## 1T-ZrTe2 (P-3m1), Sr substituting for Zr, 1 in 9
r2SCAN+rVV10 results
energy of substitution: 0.8 eV

## Se4Ti3 (P63/m), tungsten substitutional on titanium (WTi), 1 of 12 replaced
rev-vdW-DF2 results
remark: doubtful: it includes the strain energy of another functional's geometry
energy of substitution: 2.7 eV